First-principles data

| compound | space group | case | theory | remark | formation energy E_f [eV] |
|---|---|---|---|---|---|
| ordered In0.75Al0.25N | Pmm2 | neutral Al monovacancy, 32-site supercell, all Δμ = 0 relative to the elemental phases | WC | doubtful: it includes the strain energy of another functional's geometry | 9.13 |
| TaMoSe3Te | Pmm2 | neutral Mo antisite on the Ta site (next to 6 Se), 24-site supercell, all Δμ = 0 relative to the elemental phases | r²SCAN+rVV10 | doubtful: the cell's symmetry or starting geometry may have kept it from a lower structure | 0.61 |
| Mn2SCl2 | C2/m | neutral S antisite on the Cl site, 30-site supercell, all Δμ = 0 relative to the elemental phases | r²SCAN+rVV10 | - | 1.94 |
| GaAl5P6 | R3 | neutral P monovacancy (site 2 of 4), 48-site supercell, all Δμ = 0 relative to the elemental phases | WC | doubtful: it includes the strain energy of another functional's geometry | 4.24 |
| K2CdPbO4 | P2/m | neutral Pb antisite on the Cd site, 32-site supercell, all Δμ = 0 relative to the elemental phases | AM05 | doubtful: it includes the strain energy of another functional's geometry | 0.44 |
| CrNi2 | I4/mmm | neutral Ni antisite on the Cr site, Ni-rich environment, 27 atoms per supercell | GGA-PBEsol | - | 0.18 |
| Sr2AuIn3 | Cm | neutral Au monovacancy, 24-site supercell, all Δμ = 0 relative to the elemental phases | GGA-PBEsol | - | 1.74 |
| Pt3TeS5 | - | neutral S vacancy (site 3 of 5) in a sheet, 27-atom cell, from the pure elements | SG4 | doubtful: it includes the strain energy of another functional's geometry | 1.97 |